Crystal  Space group  Case  Method  Remark  Result
alpha-aluminum oxide  -  Ca-on-Al substitution next to an O vacancy, charge 0, spin 1/2, about C1 symmetry, nucleus: O with 4 Al at 1.87 to 2.04 Å, 1.95 Å from the atom with the most spin  DD-PBE0 on HSE06 geometries  -  ¹⁷O hyperfine coupling (A_xx + A_yy + A_zz)/3 -21.3 MHz; A_dip(¹⁷O) (A∥ = A_iso + 2A_dip) -4.43 MHz; ¹⁷O C_Q 1.55 MHz; atomic spin population (Voronoi partitioning) 0.032 electrons
baddeleyite (zirconium dioxide)  -  Co-on-Zr substitution, charge +1, spin 2, about C1 symmetry, nucleus: O with 1 Co at 2.02 Å and 3 Zr at 2.17 to 2.51 Å, 2.02 Å from the atom with the most spin  r2SCAN on HSE06 geometries  a lower, rearranged state exists; the ground state is unsure; in a test radical the isotropic part was over 25% off the all-electron value  ¹⁷O hyperfine coupling (A_xx + A_yy + A_zz)/3 -4.23 MHz; A_dip(¹⁷O) (A∥ = A_iso + 2A_dip) -1.85 MHz
β-gallium(III) oxide  -  Sr-on-Ga substitution, charge +2, spin 3/2, on the Ga site with 6 O at a mean 2.00 Å, about Cs symmetry, nucleus: O with 2 Ga at 1.87 Å and 1 Sr at 2.34 Å, 3.82 Å from the atom with the most spin  PBEsol on HSE06 geometries  a lower, rearranged state exists; a state with opposed spins is lower; the ground state is unsure  ¹⁷O hyperfine coupling (A_xx + A_yy + A_zz)/3 -20.1 MHz; A_dip(¹⁷O) (A∥ = A_iso + 2A_dip) -23.2 MHz; atomic spin population (Voronoi partitioning) 0.448 electrons
rutile (titania)  -  Co-on-Ti substitution, charge -1, spin 2, about D2h symmetry, nucleus: O with 3 Ti at 1.94 to 1.99 Å, 4.5 Å from the atom with the most spin, mean of 2 alike  PBEsol on HSE06 geometries  the ground state is unsure  ¹⁷O hyperfine coupling (A_xx + A_yy + A_zz)/3 -0.46 MHz; A_dip(¹⁷O) (A∥ = A_iso + 2A_dip) -0.24 MHz; atomic spin population (Voronoi partitioning) 0.007 electrons
HZO  Pc, No. 7  C-on-O substitution next to a Mg-on-Hf substitution, polar orthorhombic phase, Hf and Zr in alternate (001) planes, charge -1, spin 1/2, on the O site with 2 Hf and 1 Zr at a mean 2.11 Å, about C1 symmetry, nucleus: O with 1 C at 1.40 Å, 1 Mg at 2.01 Å and 1 Zr at 2.14 Å, 1.4 Å from the atom with the most spin  DD-PBE0 on HSE06 geometries  -  ¹⁷O hyperfine coupling (A_xx + A_yy + A_zz)/3 -14.0 MHz; A_dip(¹⁷O) (A∥ = A_iso + 2A_dip) -20.7 MHz; ¹⁷O C_Q -7.49 MHz; atomic spin population (Voronoi partitioning) 0.119 electrons
wurtzite zinc(II) oxide  P63mc, No. 186  interstitial N atom, charge 0, spin 1/2, about Cs symmetry, nucleus: O with 4 Zn at 1.95 to 1.99 Å, 3.75 Å from the atom with the most spin, mean of 2 alike  PBEsol on HSE06 geometries  -  ¹⁷O hyperfine coupling (A_xx + A_yy + A_zz)/3 -4.56 MHz; A_dip(¹⁷O) (A∥ = A_iso + 2A_dip) -1.54 MHz; ¹⁷O C_Q 1.18 MHz; atomic spin population (Voronoi partitioning) 0.009 electrons
hafnon (hafnium orthosilicate)  -  Ni-on-Hf substitution, charge 0, spin 1, about C1 symmetry, nucleus: O with 1 Si at 1.63 Å, 1 Hf at 2.06 Å and 1 Ni at 2.14 Å, 2.14 Å from the atom with the most spin  DD-PBE0 on HSE06 geometries  -  ¹⁷O hyperfine coupling (A_xx + A_yy + A_zz)/3 -16.3 MHz; A_dip(¹⁷O) (A∥ = A_iso + 2A_dip) -3.80 MHz; atomic spin population (Voronoi partitioning) 0.033 electrons
cubic magnesia  Fm-3m, No. 225  Ga-on-Mg substitution, charge 0, spin 1/2, about Oh symmetry, nucleus: O with 6 Mg at 2.10 to 2.11 Å, 4.71 Å from the atom with the most spin, mean of 24 alike  HSE06  this charge is never the stable one  ¹⁷O hyperfine coupling (A_xx + A_yy + A_zz)/3 -5.25 MHz; A_dip(¹⁷O) (A∥ = A_iso + 2A_dip) -0.21 MHz; ¹⁷O C_Q 0.12 MHz; atomic spin population (Voronoi partitioning) 0.002 electrons; PAW-sphere s spin population of the atom 0.001 electrons; net p-electron spin within the atom's projector augmented-wave sphere 0.001 electrons
cubic Y2O3  Ia-3  F on O's site next to F on O's site, charge -1, spin 1/2, about C1 symmetry, nucleus: O with 4 Y at 2.22 to 2.29 Å, 4.06 Å from the atom with the most spin  PBEsol on HSE06 geometries  -  ¹⁷O hyperfine coupling (A_xx + A_yy + A_zz)/3 -9.60 MHz; A_dip(¹⁷O) (A∥ = A_iso + 2A_dip) -2.70 MHz; ¹⁷O C_Q -0.82 MHz; atomic spin population (Voronoi partitioning) 0.054 electrons
ferroelectric orthorhombic hafnia  -  F-on-O substitution next to an Y-on-Hf substitution, charge -1, spin 1/2, on the O site with 3 Hf at a mean 2.10 Å, about C1 symmetry, nucleus: O with 4 Hf at 2.12 to 2.21 Å, 2.13 Å from the atom with the most spin  PBEsol on HSE06 geometries  this charge is never the stable one; the electron may be partly the host's own  ¹⁷O hyperfine coupling (A_xx + A_yy + A_zz)/3 -5.85 MHz; A_dip(¹⁷O) (A∥ = A_iso + 2A_dip) -6.61 MHz; ¹⁷O C_Q 0.82 MHz; atomic spin population (Voronoi partitioning) 0.088 electrons
hexagonal La2O3  P-3m1  Al on La's site next to Zr on La's site, charge 0, spin 1/2, about Cs symmetry, nucleus: O with 1 Al at 1.84 Å, 1 Zr at 2.20 Å and 2 La at 2.49 Å, 2.2 Å from the atom with the most spin  HSE06  this charge is never the stable one  ¹⁷O hyperfine coupling (A_xx + A_yy + A_zz)/3 -8.27 MHz; A_dip(¹⁷O) (A∥ = A_iso + 2A_dip) -1.23 MHz; ¹⁷O C_Q -0.99 MHz; electric field gradient asymmetry parameter 0.52; atomic spin population (Voronoi partitioning) 0.020 electrons; PAW-sphere s spin population of the atom 0.001 electrons
c-indium(III) oxide  -  N-on-O substitution next to a Ti-on-In substitution, charge +3, spin 1/2, on the In site with 6 O at a mean 2.19 Å, about C1 symmetry, nucleus: O with 4 In at 2.09 to 2.30 Å, 3.24 Å from the atom with the most spin  DD-PBE0 on HSE06 geometries  -  ¹⁷O hyperfine coupling (A_xx + A_yy + A_zz)/3 -2.41 MHz; A_dip(¹⁷O) (A∥ = A_iso + 2A_dip) -2.04 MHz; ¹⁷O C_Q -1.88 MHz; atomic spin population (Voronoi partitioning) 0.011 electrons